{"compound": "Sb2BrClF4", "space_group": "Pm", "method": "HSE06 with spin-orbit coupling", "fraction of the CBM spin texture along a single axis (HSE06) [%]": 91, "CBM spin splitting (HSE06) [meV]": 57, "HSE06+SOC band gap [eV]": 4.84, "HSE06 spin-splitting energy ΔE at the VBM [meV]": 79, "Rashba spin-orbit coupling parameter at the bottom of the conduction band in HSE06 [eV Å]": 0.59, "HSE06 overall share of conduction-band-edge spins along a single axis [%]": 91}